When Ge on Si's site next to interstitial Na in diamond cubic Si (Fd-3m) (charge +1, atom: Na with 1 Ge at 2.51 Å and 9 Si at 2.51 to 2.79 Å, part of the defect) is calculated with PBEsol ΔSCF on r²SCAN geometries (remark: such values missed their lab check, which had only other elements; one k-point can split like atoms by about 0.3 eV), the Na 1s BE shift referenced to the Na_i defect with charge +1 is 0.02 eV.
We ran HSE06 ΔSCF on r²SCAN geometries on a pair made of a Zr-for-Si substitution and interstitial Na in low quartz (SiO2) (charge +1, atom: Na with 6 O at 2.19 to 2.56 Å and 2 Si at 2.82 to 2.84 Å, part of the defect) (remark: such values missed their lab check, which had only other elements) and found that its Na 1s BE shift referenced to the Na_i defect with charge +1 is -0.18 eV.